Simulation summary

According to HSE12s, a (100)-oriented monoclinic NbPt6Ni2 surface (space group No. 12) (t_film = 5.5 Å) has a computed band gap of 0.00 eV. At the HSE06 level, a (100)-oriented tetragonal ZrCoSi surface (space group No. 129) (t_film = 13.0 Å) shows a computed band gap of 0.00 eV. At the HSE06 level, a (110) film of Pd4AuCu (thickness t ≈ 12 Å) shows a computed band gap of 0.00 eV. According to rVV10, WMo2S3Te3 (space group Cm) has a computed band gap of 0.50 eV. According to HSE06, a (10-10)-oriented hexagonal La2CrAl3 surface (space group No. 194) (t_film = 14.8 Å) has a computed band gap of 0.00 eV. At the HISS level, a (110)-oriented orthorhombic Ga2NP surface (space group No. 26) (t_film = 12.1 Å) shows a computed band gap of 2.45 eV. At the HSE06 level, trigonal Sc2Hf3N4 (space group No. 164) shows a computed band gap of 0.00 eV. At the PBEsol level, monoclinic HfTiO (space group No. 10) shows a computed band gap of 0.00 eV.